According to rVV10, NbCoTe2 [P3m1] has a K_0 of 49 GPa. According to hybrid DFT (HSE06), GaAl2As3 [Pmn21] has a theoretical direct band gap of 2.012 eV.